Computed values

[r²SCAN+rVV10//rev-vdW-DF2] formation of adsorbed 1,3-cyclohexadiene and H* from cyclo[CH2CH2CH2CHCHCH]* on Rh(100), chd: 1,3-cyclohexadiene (remark: the same calculation in rev-vdW-DF2 missed its lab check): energy barrier for the surface reaction from the adsorbed initial state = 0.25 eV